{"formula": "CuNi₃", "sg": "#194", "xc": "r²SCAN", "formation energy [eV/atom]": 0.1}
{"formula": "PaCr₂Tl₃S₆", "sg": "#12", "xc": "r²SCAN", "formation energy [eV/atom]": -1.0}
{"formula": "La₂Li₂Sb₂O", "sg": "#139", "xc": "r²SCAN", "formation energy [eV/atom]": -1.7}
{"formula": "AuZn4", "sg": "I4/m", "xc": "r²SCAN", "formation energy [eV/atom]": -0.1}
{"formula": "Pt3SnBi5", "sg": "P2/m", "xc": "r2SCAN+rVV10", "formation energy [eV/atom]": -0.3}
{"formula": "Na₈GeP₄", "sg": "#227", "xc": "r²SCAN", "formation energy [eV/atom]": -0.5}
{"formula": "SnP₄O₁₂", "sg": "#60", "xc": "r²SCAN", "formation energy [eV/atom]": -2.2}
{"formula": "FeVZr", "sg": "#38", "xc": "r²SCAN", "formation energy [eV/atom]": -0.1}
{"formula": "BiBa₃As", "sg": "#14", "xc": "r2SCAN+rVV10", "formation energy [eV/atom]": -1.2}
{"formula": "Bi₈Pt₃Sr₄", "sg": "#115", "xc": "r2SCAN+rVV10", "formation energy [eV/atom]": -0.6}
{"formula": "Ta3Mo2", "sg": "R-3m", "xc": "r²SCAN", "formation energy [eV/atom]": -0.2}
{"formula": "Sr3CaPtO6", "sg": "R-3c", "xc": "r²SCAN", "formation energy [eV/atom]": -2.6}
{"formula": "Sr₅Ba", "sg": "#189", "xc": "r²SCAN", "formation energy [eV/atom]": 0.0}
{"formula": "RuNiSrSi₂", "sg": "#119", "xc": "r²SCAN", "formation energy [eV/atom]": -0.7}
{"formula": "lithium aluminum sulfate", "sg": "#12", "xc": "r²SCAN", "formation energy [eV/atom]": -2.0}
{"formula": "Zn₂CuSc", "sg": "#225", "xc": "r²SCAN", "formation energy [eV/atom]": -0.3}
{"formula": "Ce2Th3PaP6", "sg": "C2/m", "xc": "r²SCAN", "formation energy [eV/atom]": -1.7}
{"formula": "NbHgTlBr₆", "sg": "#163", "xc": "r2SCAN+rVV10", "formation energy [eV/atom]": -0.8}
{"formula": "Pd₄FeW", "sg": "#123", "xc": "r²SCAN", "formation energy [eV/atom]": -0.1}
{"formula": "AlNa₂RbH₆", "sg": "#146", "xc": "r²SCAN", "formation energy [eV/atom]": -0.2}
{"formula": "In₂IrLa₈", "sg": "#12", "xc": "r²SCAN", "formation energy [eV/atom]": -0.5}
{"formula": "AuCdKS₂", "sg": "#13", "xc": "r2SCAN+rVV10", "formation energy [eV/atom]": -0.8}
{"formula": "Sc5Bi4", "sg": "I4/m", "xc": "r2SCAN+rVV10", "formation energy [eV/atom]": -0.7}
{"formula": "K₂IrNH₃Cl₅", "sg": "#62", "xc": "r²SCAN", "formation energy [eV/atom]": -1.2}